MS2 gives NiFeB₂ in P2/c a DOS near E_F (about ±0.4 eV) of 0.365 states/eV per atom, a spin polarization near the Fermi level of -22.71 % and a maximum local spin moment of 0.638 μ_B.
LAK predicts that monoclinic Nb₆C₅ in C2/m (+2.4% strain applied along the [100] axis) has a DOS near E_F (about ±0.4 eV) of 0.337 states/eV per atom.
optB88-vdW gives PbSiGe₂ in Ima2 (Ima2 site ordering) a DOS near E_F (about ±0.4 eV) of 0.152 states/eV per atom.
LAK gives Nb₂ZrPb₃O₉ in P4/mmm a DOS near E_F (about ±0.4 eV) of 0.292 states/eV per atom.
GGA-PBE predicts that V₂MgO₄ in Cmcm has a DOS near E_F (about ±0.4 eV) of 0.609 states/eV per atom, a spin polarization near the Fermi level of 82.99 % and a structural energy difference relative to the Imma form of 15.15 meV atom⁻¹.
GGA-PBEsol gives V₂TiHfO₈ in Cm a DOS near E_F (about ±0.4 eV) of 0.270 states/eV per atom, a spin polarization near the Fermi level of 89.41 % and a maximum local spin moment of 0.776 μ_B.
r²SCAN gives NbVN₂ in P3m1 (external pressure of 10 GPa) a DOS near E_F (about ±0.4 eV) of 0.535 states/eV per atom.
r2SCAN+rVV10 predicts that Al₂B₄N₅As in Amm2 (remark: doubtful) has a DOS near E_F (about ±0.4 eV) of 0.139 states/eV per atom.
GGA-PBEsol gives NbSiC2 in P3m1 (+2.4% uniaxial strain along [0001], other dimensions held) a DOS near E_F (about ±0.4 eV) of 0.232 states/eV per atom, a total energy per atom referenced to zero strain of 8.968 meV atom⁻¹ and a longitudinal stress in uniaxial tension (+) or compression (−) of 9.973 GPa.
DFT-LDA predicts that Fe₂MgSr₃O₆ in P4/mmm has a DOS near E_F (about ±0.4 eV) of 0.383 states/eV per atom, a spin polarization near the Fermi level of -62.72 % and a maximum local spin moment of 2.246 μ_B.
LAK gives Cu₉RhPt₂ in P4/mmm a DOS near E_F (about ±0.4 eV) of 0.487 states/eV per atom.
DFT-LDA gives WRu3O8 in Pmmm a DOS near E_F (about ±0.4 eV) of 0.743 states/eV per atom.
GGA-PBE gives Sr3CuFe2O6 in P4/mmm (+1.6% biaxial strain in the (001) plane) a DOS near E_F (about ±0.4 eV) of 0.418 states/eV per atom, a spin polarization near the Fermi level of -62.06 % and a maximum local spin moment of 2.978 μ_B.
rVV10 predicts that Fe2Sb in P4/nmm (remark: not the ground state) has a DOS near E_F (about ±0.4 eV) of 1.449 states/eV per atom and a maximum local spin moment of 2.121 μ_B.
SCAN gives PdPt3Ni4Si8 in Pm a DOS near E_F (about ±0.4 eV) of 0.267 states/eV per atom.
GGA-PBE gives ScLiN₂I₂ in P2₁/c a DOS near E_F (about ±0.4 eV) of 0.353 states/eV per atom.
r²SCAN predicts that Ir₃Ge₇ in Im3̄m (+0.5% strain applied along the [001] axis) has a DOS near E_F (about ±0.4 eV) of 0.167 states/eV per atom, a total energy per atom referenced to zero strain of 0.276 meV atom⁻¹ and a longitudinal stress in uniaxial tension (+) or compression (−) of 1.224 GPa.
GGA-PBEsol gives YNi4B in P6/mmm (+1.5% uniaxial strain along [11-20]) a DOS near E_F (about ±0.4 eV) of 0.567 states/eV per atom, a total energy per atom referenced to zero strain of 1.781 meV atom⁻¹ and a longitudinal stress in uniaxial tension (+) or compression (−) of 3.256 GPa.
GGA-PBEsol gives CuCr2S4 in Fd-3m (started as Fd-3m) a DOS near E_F (about ±0.4 eV) of 0.414 states/eV per atom, a spin polarization near the Fermi level of 81.48 % and a maximum local spin moment of 2.645 μ_B.
r²SCAN predicts that Ga₂NAs in Pm has a DOS near E_F (about ±0.4 eV) of 0.075 states/eV per atom.
r²SCAN predicts that SnIn in Imma (remark: doubtful: the k-mesh, or the interpolation on it, may be too coarse) has a DOS near E_F (about ±0.4 eV) of 0.457 states/eV per atom.
GGA-PBEsol gives Hf₄Nb₄CN₇ in Amm2 (external pressure of 5 GPa) (remark: doubtful) a DOS near E_F (about ±0.4 eV) of 0.373 states/eV per atom.
DFT-LDA gives Co4Ge7Si in C2 (+1.5% uniaxial strain along [100]) a DOS near E_F (about ±0.4 eV) of 0.440 states/eV per atom.
r²SCAN gives Al₈Mo₃ in C2/m a DOS near E_F (about ±0.4 eV) of 0.163 states/eV per atom.